Simulation summary

## a Si vacancy with added H near the interface of HfO2 on Si(001), 3.1 Å into the Si from interface 1, the upper (001) face of Si against HfO2
DFT-r2SCAN results
remark: one site in one model; includes a wider rearrangement of the stack; not checked against measurements
hydrogen binding energy relative to its interstitial position 7.9 Å into the silicon (Fermi energy at the conduction-band minimum of Si, positive if favourable): 2.19 eV